Computed values

According to vdW-DF-cx, InGa$_{3}$Se$_{3}$S (P3m1) (biaxially strained by -1% in the (0001) plane) has an average electron effective mass of 0.12 mₑ.

According to revPBE+D3(BJ), wurtzite aluminum phosphide (P6$_{3}$mc) (remark: without LO-TO splitting) has a top zone-centre optical mode of 451 cm⁻¹.